Simulation summary

| Formula | Case | Theory | Result |
|---|---|---|---|
| monoclinic P21/c ZrO2 with 6.25% cation-site Mg doping and 3.12% of O sites vacant for charge compensation | epitaxially strained to the (001) plane of the polar phase at 0% biaxial strain, in its own lowest-energy orientation, single Zr30Mg2O62 SQS | r²SCAN+rVV10 | volume per cation site 34.78 Å³; mean in-plane stress (positive if tensile) -0.6 GPa |
| Pca2₁ Hf0.5Zr0.5O2 with 3.12% Sr on cation sites, compensated by vacancies on 1.56% of O sites | (001) film, equibiaxial strain +3%, one SQS realization, cell contents Zr16Hf15SrO63 | r²SCAN+rVV10 | volume per cation site 35.25 Å³; mean polar displacement of the anions from their fluorite sites 0.235 Å; mean in-plane stress (positive if tensile) 10.7 GPa |